{"compound": "H-terminated Ge(110) (one H per top-layer Ge atom)", "method": "PBEsol ΔSCF on r2SCAN+rVV10 geometries", "remark": "a 3p hole stands in for the 3d one", "Ge 3d5/2 binding energy (interior line, about 4 Å deep, referenced to the vacuum level, calibrated to one measured line) [eV]": 33.72}